r2SCAN predicts that Cs2CaThSe4 (space group P2/m) has a static permittivity of 10.7. MS1 predicts that RbK4AuSb2 (space group R-3m) has a volume of 38.5 Å³ per atom.